Computed values

With LAK on r2SCAN geometries, we obtain for a Zn atom (bonded to 4 O; 3.71 Å from the defect) at interstitial H (charge -1; as H on metal; nearest metals In at 1.8 Å, In at 2.0 Å, Zn at 2.9 Å, Zn at 3.1 Å and In at 3.4 Å) in amorphous In-Zn oxide (In:Zn = 2:1) (remark: such values missed their lab check; a learned potential made the glass; usually not the lowest form at this charge) a quadrupole coupling C_Q of ⁶⁷Zn of 9.8 MHz.